CoSbZn (F-43m) | r²SCAN | real permittivity ε′ at 633 nm -0.74 | imaginary part of the dielectric constant at a wavelength of 633 nm 18
C2H18CoN2O12S2 (P-1) | r2SCAN+U+rVV10 | calculated electronic band gap 3.87 eV
GaIrMgRh (F-43m) | r²SCAN (remark: metallic, and in good metals electrons carry most of the heat) | Pugh's ductility index (B/G) 1.90 | P-wave velocity VP 5.31 km/s | speed of sound (transverse waves) 2.95 km/s | average sound velocity 3.29 km/s | Debye temperature 407 K | lower limit of lattice thermal conductivity 1.1 W/(m K)
C15H11ClO2 (P-1) | r2SCAN+rVV10 | calculated electronic band gap 2.72 eV